Calculated properties

[HSE06] wurtzite AlN (P63mc), Sb on N's site, charge +2, spin 1, about Cs symmetry, nucleus: Al with 4 N at 1.87 to 2.04 Å, 1 Sb at 2.56 Å and 3 Al at 2.57 to 2.58 Å, 2.56 Å from the atom with the most spin (remark: the isotropic part lacks core polarization): smallest-magnitude principal value of the ²⁷Al hyperfine tensor = -13.6 MHz, principal ²⁷Al hyperfine coupling of second-largest magnitude = -21.8 MHz, ²⁷Al principal hyperfine constant Aii (largest in magnitude) = -22.3 MHz
[r²SCAN molecular dynamics] surface obtained by adding 4.8 F atoms per nm² to bare Al(111), recoil ejection of AlF from the surface, one run with AlF recoiling as a unit at an initial 9.877 eV along the outward normal, bound to the surface by 3 Al–F bonds, its Al starting 1.63 Å below the uppermost atom, 0.83 nm² supercell at 0 K: atomic-sphere magnetic moment of the AlF group at t = 8.36 fs = 0.00 μ_B, atomic-sphere magnetic moment of the AlF group at t = 19.22 fs = 0.00 μ_B, atomic-sphere magnetic moment of the AlF group at t = 31.78 fs = 0.33 μ_B, atomic-sphere magnetic moment of the AlF group at t = 54.12 fs = 0.00 μ_B, atomic-sphere magnetic moment of the AlF group at t = 79.72 fs = 0.00 μ_B
[HSE06 on r²SCAN geometries] a-InGaZnO (In:Ga:Zn = 2:3:1), Ga atom (bonded to 4 O; to 5 O without the defect; 3.87 Å from the defect) at an O vacancy (charge 0; the missing O was bonded to 2 In and 2 Ga; nearest metals In at 1.9 Å, Ga at 1.9 Å, Ga at 2.4 Å, In at 2.4 Å and In at 3.6 Å) (remark: such values missed their lab check; a learned potential made the glass): ⁷¹Ga quadrupole coupling C_Q (eQV_zz/h) = 29.5 MHz
[r²SCAN+rVV10] near-interface V_O–H defect in an a-Al₂O₃/ML MoS₂ stack, 1.5 Å into the a-Al₂O₃ from interface 1 (remark: one site in one model; includes a wider rearrangement of the stack; a lower structure may be missing; not checked against measurements): Eb relative to an isolated H atom (positive if bound), EF at the conduction-band minimum of monolayer MoS₂ = 2.48 eV
[HSE06] HfZrO₄ (Pc, monoclinic), S-on-O substitution, polar orthorhombic phase, Hf and Zr in alternate (001) planes, charge -1, spin 1/2, on the O site with 1 Hf and 2 Zr at a mean 2.11 Å, about C1 symmetry, nucleus: Hf with 7 O at 2.06 to 2.24 Å, 3.29 Å from the atom with the most spin: spin-up minus spin-down electron count in the atom's Voronoi cell = 0.023 electrons, net s-electron spin within the atom's projector augmented-wave sphere = 0.001 electrons, d-orbital spin population in the atom's PAW sphere = 0.022 electrons
[HSE06] rutile SnO₂ (P4₂/mnm, tetragonal), Au-on-Sn substitution, charge 0, spin 1/2, about C2h symmetry, nucleus: O with 1 Au at 2.02 Å and 2 Sn at 2.09 Å, 2.02 Å from the atom with the most spin, mean of 2 alike: ¹⁷O HFC principal value Aii (lowest in magnitude) = -12.6 MHz, principal component of A(¹⁷O) with the second-largest magnitude = -13.0 MHz, principal component of A(¹⁷O) with the largest absolute value = -24.9 MHz, core correction A1c to the ¹⁷O Fermi-contact hyperfine coupling = 2.74 MHz
[r²SCAN+rVV10//rev-vdW-DF2] Si3H8 adsorbed on Si-terminated tetragonal MoSi2(112) precovered with 3.6 (Cp) per nm², A = 1.65 nm² (remark: the same calculation in rev-vdW-DF2 missed its lab check on clean surfaces; the search may have missed a lower arrangement of the layer): adsorption energy E_ads (negative = bound) = -0.43 eV
[r2SCAN] amorphous In-Ga-O with In:Ga = 1:5, In atom (neighbours O at 2.09, 2.14, 2.20, 2.26, 2.31 and 2.33 Å; H at 2.17 Å; nearest metal Ga at 2.92 Å; 2.17 Å from the defect) at an O vacancy with one H 3.3 Å away (charge 0; as H on metal; the missing O was bonded to 3 Ga; the metals nearest to the vacant site are Ga at 1.4 Å, Ga at 1.8 Å, Ga at 2.2 Å, Ga at 3.2 Å and Ga at 3.6 Å) (remark: not checked against measurements; a learned potential made the glass; this method's Ga and In couplings were 30 to 70% too small in two measured radicals; the isotropic part lacks core polarization; this form is never the stable one in HSE06): isotropic ¹¹⁵In HFCC = 86.8 MHz, ¹¹⁵In hyperfine coupling tensor principal component (smallest in magnitude) = 84.0 MHz, second-strongest principal hyperfine coupling to the indium-115 nucleus = 84.4 MHz, largest-magnitude eigenvalue of the In-115 hyperfine matrix = 92.1 MHz
[LAK on r²SCAN geometries] amorphous Ga-Zn-O with Ga:Zn = 1:1, Ga atom (bonded to 4 O; 3.54 Å from the defect) at interstitial H (charge +1; as a hydroxyl; nearest metals Ga at 2.4 Å, Zn at 2.4 Å, Ga at 3.0 Å, Zn at 3.1 Å and Zn at 3.5 Å) (remark: such values missed their lab check; a learned potential made the glass): ⁷¹Ga quadrupole coupling C_Q (eQV_zz/h) = 20.9 MHz
[PBEsol] otherwise H-covered Si(110), band of the Si-Cl stretch of Cl bonded to Si (mixed with the motion of the slab's own bonds; 3 modes per cell) at the reacting site after the step SiH2Cl2(g) → SiH2Cl* + Cl* (at two bonded surface atoms (bare Si and bare Si)), 1.3 nm² cell (remark: not checked against measurements; the product may have lower forms): IR intensity per cell with the field normal to the surface = 35 km/mol
[HSE06] Al₄Sb₃As (P4̄3m, cubic), Ti-on-Al substitution, alloy with an ordered atomic arrangement (remark: this method missed its lab check on levels): zero-phonon line for hole capture in charge state -1 = 1.04 eV, relaxation energy E_rel (hole capture, initial charge -1) = 0.09 eV, emission peak energy for radiative hole capture in charge state -1 = 0.95 eV, spectral width of the emission at T = 300 K (h⁺ capture, initial q = -1) = 0.16 eV
[optB88-vdW on rev-vdW-DF2 geometries] pristine Nb(110), ordered monolayer of the carboxylic acid C5H10O2 (R-COOH → RCOO* + ½ H2, R = butyl), Γ = 5.21 molecules nm⁻², 2/cell (remark: not checked against measurements; noisy by about 0.05 eV): work function of the bare surface = 4.70 eV
[r²SCAN+rVV10] polar orthorhombic (Pca21) Hf₀.₇₅Zr₀.₂₅O₂ with Mg on 6.25% of the cation sites and compensating vacancies on 3.12% of the O sites, fully relaxed Hf₂₃Zr₇Mg₂O₆₂ supercell, one special quasi-random structure: density = 9.032 g/cc, effective polar optical phonon frequency = 305 cm⁻¹
[r2SCAN] added sulfur atom in amorphous TaN, mean of the values at each cell's most stable position (remark: a most stable site has a host atom moved to another place, and a lower one may have been missed; a learned potential made the glass): distance from S to the nearest host atom = 2.44 angstrom, number of nearest neighbours of S = 6.7
[r²SCAN on HSE06 geometries] h-BN (P63/mmc), Si on B's site next to a vacancy of B, at the measured lattice, charge -3, spin 1/2, about C1 symmetry, nucleus: N with 3 B at 1.44 to 1.47 Å, 3.27 Å from the atom with the most spin: ¹⁴N NQCC = -0.15 MHz, spin-up minus spin-down electron count in the atom's Voronoi cell = 0.033 electrons
[DD-PBE0 on HSE06 geometries] theta-Al₂O₃ (C2/m, monoclinic), Si-on-Al substitution, charge 0, spin 1/2, on the Al site with 4 O at a mean 1.77 Å, about C1 symmetry, nucleus: O with 1 Si at 1.69 Å and 2 Al at 1.88 to 1.92 Å, 1.69 Å from the atom with the most spin (remark: this charge is never the stable one): ¹⁷O isotropic hyperfine coupling constant = -117 MHz, A_dip(¹⁷O) (A∥ = A_iso + 2A_dip) = -9.55 MHz, nuclear quadrupole coupling constant of ¹⁷O = 3.82 MHz, spin-up minus spin-down electron count in the atom's Voronoi cell = 0.076 electrons